Computed values

Formula & Symmetry & System & Method & Remark & Result \\
\hline
Sn2LiI5 & C2 & - & HSE06 & - & volume per atom 41 A^3/atom \\
W2YNaO8 & I-4 & with the lattice vectors of NaBiW2O8 & r²SCAN & without LO-TO splitting & ω_max(Γ) 915 cm⁻¹ \\
Ca6Al2N & C2/m & - & HSE06 & - & computed band gap Eg 0.0 eV \\
SnAu2Cu3 & C2/m & biaxial ε∥ = -3%, (010) plane & r²SCAN & - & computed band gap Eg 0.0 eV \\
ordered AgIn0.5Ga0.5O2 & P-3m1 & - & HSE06 & - & computed band gap Eg 1.8 eV \\
CSi3 & P-6m2 & +2.25% biaxial strain in the (0001) plane & SCAN+rVV10 & - & volume per atom 15 A^3/atom \\
Mo2SSe2Te & Pm & - & r²SCAN+D3(BJ) & - & ΔHf -0.7 eV/atom \\
AgRh2Sc3 & P4/mmm & - & r²SCAN & - & direction-averaged Drude plasma frequency 4.693 eV; intraband plasma frequency ωp (E ∥ ab) 4.391 eV; ωp ∥ c 5.246 eV; mean ρ0 × λ over crystal directions 13.01 10⁻¹⁶ Ω m²; basal-plane ρλ 14.29 10⁻¹⁶ Ω m²; ρλ along the c-axis 11.04 10⁻¹⁶ Ω m² \\